DFT results

Calculations on Ba<sub>2</sub>BO<sub>3</sub>Br in P321, trigonal with LAK yield an average electron effective mass of 0.53 m_e. With optB86b-vdW, we obtain for CoPb<sub>2</sub> in C2/m, monoclinic (remark: doubtful: it includes the strain energy of another functional's geometry) a ΔE<sub>f</sub> of 0.3 eV/atom. With PET-OMat-S (machine-learned potential), we obtain for Cu<sub>2</sub>HgSnS<sub>2</sub>Se<sub>2</sub> in Ama2, orthorhombic a ΔE<sub>f</sub> of -0.3 eV/atom. Calculations on K6AsBi in P-6m2 (+1% biaxial strain in the (10-10) plane) with DFT (r2SCAN) yield a strain energy per atom of 0.583 meV/atom and a mean in-plane stress (negative in compression) of 0.249 GPa. Calculations on Cd2Zn2SeTe3 in Fmm2 (Fmm2 order) with evGW0@r²SCAN yield a computed E<sub>gap</sub> of 1.5 eV. Calculations on GaAl<sub>3</sub>SbAs<sub>3</sub> in P3m1, trigonal with PBE0 yield a computed smallest direct gap of 1.368 eV. With DFT (r2SCAN), we obtain for Fe<sub>10</sub>CoPd in C2/m, monoclinic (-2% strain applied along the [010] axis) an average volume per atom of 12 A^3/atom. With DFT (r2SCAN), we obtain for LaIr<sub>2</sub>Zn<sub>2</sub> in I4/mmm, tetragonal (under +3.6% shear between [100] and [001]) an average nearest-neighbor distance ⟨d<sub>NN</sub>⟩ of 2.599 Å, a shortest Ir–neighbor distance in the first coordination shell of 2.479 Å and a d<sub>max</sub> from Ir to its first coordination shell of 2.499 Å. With GLLB-SC, we obtain for tantalum(V) oxide in C2/m, monoclinic (remark: doubtful: a label or description may not fit the structure that was computed) a computed E<sub>gap</sub> of 5.6 eV. Measurements on Ta2O5 (phase not stated) find a band gap of 3.85 eV (crystalline). Calculations on GaAlBP<sub>3</sub> in Cm, monoclinic with RPA@r²SCAN yield a ΔE<sub>f</sub> of -0.5 eV/atom. With DFT (r2SCAN), we obtain for Pb<sub>5</sub>S<sub>2</sub>SeTe<sub>2</sub> in I4mm, tetragonal ((110) in-plane biaxial strain of +3%, no out-of-plane cell relaxation) (remark: doubtful) a harmonic mean of the directional hole effective masses of 0.411 m_e. Calculations on ZrIrSi in P-62m, hexagonal with DFT (r2SCAN) yield an average volume per atom of 16 A^3/atom.